Simulation summary

| Formula | Case | Method | Remark | Result |
|---|---|---|---|---|
| amorphous In-Ga-Zn oxide (In:Ga:Zn = 5:1:3) | O atom (neighbours Zn at 1.88 Å (which has 4 O), Ga at 1.90 Å (4 O), Zn at 1.96 Å (4 O), Zn at 2.04 Å (4 O)), defect-free, quenched sample 2 | HSE06 ΔSCF on r²SCAN geometries | not checked against measurements; a learned potential made the glass | O 1s chemical shift in binding energy, referenced to the average of all O sites in the defect-free film 0.81 eV |
| clean (100)-oriented TiN surface | reaction [C2H5O]* + Ru(tmm)(CO)3 → [C2H5O]Ru(tmm)(CO)2* + CO (Ru(tmm)(CO)3 = tricarbonyl(trimethylenemethane)ruthenium) at a full inhibitor layer of ethanol (bound by EtOH → C2H5O* + ½ H2; 6.7 per nm²), 1.78 nm² cell, gas at 10 Pa | transition-state theory on optB88-vdW//r²SCAN+rVV10 | not checked against measurements; from a constrained structure, not a true saddle; its electronic state is in doubt; the final products' energy is unknown; with estimated vibrations | log10(net TOF / s⁻¹) at 150 °C, without competing reactions -62.1; log10(net TOF / s⁻¹) at 250 °C, without competing reactions -50.7; log10(net TOF / s⁻¹) at 350 °C, without competing reactions -42.9 |